Computed values

| Formula | Case | Method | Remark | Result |
|---|---|---|---|---|
| an O vacancy with added 2 H near the interface of amorphous SiO2 on amorphous InGaZnO4 (model 2) | 1.7 Å into the amorphous SiO2 from interface 1 | HSE06 | one site in one model; the passivant doesn't stay bonded at the defect; includes a wider rearrangement of the stack; an unsure charge correction; its depth differs with its charge; this method missed its lab check | trap energy E$_{T}$ − E$_{V}$ for the +4/0 transition, with respect to the a-InGaZnO$_{4}$ valence band 2.38 eV |
| missing O atom near the interface of amorphous Al$_{2}$O$_{3}$ with amorphous InGaZnO$_{4}$ | distance from interface 2 into the amorphous Al$_{2}$O$_{3}$: 5.1 Å | r2SCAN | one site in one model; one charge is only metastable; the same calculation in HSE06 missed its lab check | trap energy E$_{T}$ − E$_{V}$ for the +1/0 transition, with respect to the a-InGaZnO$_{4}$ valence band 2.29 eV |